Compound; Case; Method; Remark; Energy change from the isolated neutral dangling bond and gaseous H2 to the final state [eV]
a Si dangling bond (backed by three C) near the interface of SiO2 on 4H-SiC(1-100); 0.3 Å into the 4H-SiC from interface 2, total charge 0, reaction: Si• + H2 → Si-H + H; DFT-r2SCAN; "one path at one site in one model; the end was held apart, and is no minimum; the same calculation in HSE06 missed its lab check"; 0.87
a Si dangling bond (backed by two Si and one O) near the interface of Al-doped HfO2/SiO2 on Si(001); 0.5 Å into the Si from interface 1, the upper (001) face of Si against SiO2, total charge 0, reaction: Si• + H2 → Si-H + H; DFT-r2SCAN; "one path at one site in one model; the end is hardly a minimum; the same calculation in HSE06 missed its lab check"; 0.93
Si dangling bond back-bonded to three N atoms near the interface of Si3N4 on the polar faces of Al0.25Ga0.75N; 1.0 Å into the amorphous Si3N4 from interface 2, the N face, (000-1), of Al0.25Ga0.75N against Si3N4, total charge 0, reaction: Si• + H2 → Si-H + H; r²SCAN+rVV10; "one path at one site in one model; the products have a lower arrangement; not checked against measurements"; 0.43
near-interface Ga dangling bond with three N back-bonds at Si3N4/GaN(1-100); 0.7 Å into the GaN from interface 1, total charge 0, reaction: Ga• + H2 → Ga-H + H; r²SCAN+rVV10; "one path at one site in one model; the end was held apart, and is no minimum; not checked against measurements"; 1.52
a Ga dangling bond (backed by three N) near the interface of HfO2 on GaN(0001); 0.7 Å into the GaN from interface 1, the Ga face, (0001), of GaN against HfO2, total charge 0, reaction: Ga• + H2 → Ga-H + H; DFT-HSE06; "one path at one site in one model; the end was held apart, and is no minimum; the released atom ends up bonded, not free; not checked against measurements"; 1.18
Ge•(O₂Ge) dangling bond near the Ge(001)/GeO2 boundary in interface model 2; 1.1 Å into the amorphous GeO2 from interface 1, total charge 0, reaction: Ge• + H2 → Ge-H + H; LC-ωPBE; "one path at one site in one model; the products have a lower arrangement; not checked against measurements"; 1.15
SiO2 on Si(001); Si dangling bond (backed by three Si, a model of the Pb1 centre) near the interface, 0.6 Å into the Si from interface 2, total charge 0, reaction: Si• + H2 → Si-H + H; r²SCAN+rVV10; "one path at one site in one model; the end is hardly a minimum; the products have a lower arrangement; the same calculation in HSE06 missed its lab check"; 1.01